PET-MAD-S 1.6 (machine-learned potential) predicts that the (110) surface of PdCu2Al in F-43m (6.3 Å thick film) has a surface formation energy of 1.55 J/m^2.
HSE06 gives Va_Nb⁰ in NbCoP in P31m (27-atom supercell) a density of states within about 0.4 eV of the Fermi energy of 0.440 states/eV per atom.
WC predicts that the (10-10) surface of Pb5SnS4Se2 in P-3m1 (10.9 Å film) (remark: doubtful: it includes the strain energy of another functional's geometry) has a surface formation energy of 0.54 J/m^2.
r2SCAN predicts that Al_Ta in TaPd in P4/nmm (1 out of 16) has a density of states within about 0.4 eV of the Fermi energy of 0.464 states/eV per atom.
HSE06 gives Ba6Mg2In in Fmmm a computed bandgap energy of 0.00 eV.
PBEsol gives Mg6IrZn in I4/mmm a heat of formation of -0.13 eV atom⁻¹.
r2SCAN predicts that Va_N⁰ (site 6 of 8) in YSc6InN8 in R3m (48-atom supercell, elemental reference states) has a defect formation enthalpy ΔHf of 2.18 eV.
HSE06 predicts that Hf_Fe in rhombohedral bismuth ferrite in R3c (1 out of 6) has a total spin moment per cell of 4 Bohr magnetons and a maximum local spin moment of 4.102 Bohr magnetons.
HSE06 gives the (110) surface of TiRu2Ni3Al4 in P4mm (8.4 Å thick film) (remark: doubtful) a density of states within about 0.2 eV of the Fermi energy of 0.308 states/eV per atom.
HSE03 gives Sc3Mn2PdGe3 in Amm2 (remark: not the ground state) a computed bandgap energy of 0.00 eV.
HSE03 predicts that a (11-20) film of nickel trifluoride (thickness ~10 Å, H replacing the outermost F atoms) has a valence band maximum below the vacuum level of 7.89 eV.
r2SCAN predicts that the (11-20) surface of AuCu3Sn2Bi2 in P3m1 (6.4 Å film) has a work function of 4.35 eV.
r2SCAN+rVV10 predicts that Va_Mg⁰ (next to 4 S) in Mg3Cd3S5Te in Cm (36-atom supercell) (remark: doubtful: the moment doesn't fit the electron count, so bands are partly filled on this k-mesh) has a total spin moment per cell of 1 Bohr magnetons and a maximum local spin moment of 0.302 Bohr magnetons.
optB88-vdW predicts that the (100) surface of Pd7InSb2 in I4/mmm (6.0 Å thick film) has a work function of 4.55 eV.
PBEsol gives the (100) surface of GaMoO4F in P4/nmm (10.2 Å thick film) an electron affinity (EA) of 4.87 eV.
rMS-RPBEl gives P_C (site 1 of 3) in Zr8C5N3 in R-3m (doped with 20% phosphorus) a density of states within about 0.4 eV of the Fermi energy of 0.265 states/eV per atom.